Computed values

Bi8NiIn3Nb4O28 (P1) by r2SCAN meta-GGA => atomic volume 14.2 Å3/atom
TiSnO4 (P-421m), no spin by HSE06 hybrid DFT => atomic volume 11.2 Å3/atom
Sr24Ca7PdO32 (R3m) by PBE0 => atomic volume 16.3 Å3/atom
Sr24TaV15O64 (R3m) by r2SCAN meta-GGA => atomic volume 14.2 Å3/atom
AsTeS2 (P1) by r2SCAN meta-GGA => atomic volume 32.5 Å3/atom
Cr3(PO4)2 (chromium(II) phosphate) (P21/c) by r2SCAN+U => atomic volume 11.8 Å3/atom
AuSiP (R3m) by r2SCAN+rVV10 => atomic volume 20.1 Å3/atom
LaCu3Ru4O12 (Im-3) by DFT (PBEsol) => atomic volume 10.2 Å3/atom